DFT results

Calculations on Hf3Bi2Lu2S12 (C2/m) with r²SCAN+rVV10 yield a formation energy per atom of -1.53 eV per atom.